1. Ga₃Hf₃Pd₂Pt [P6̄, no. 174]: r²SCAN D(EF) 0.36 per eV per atom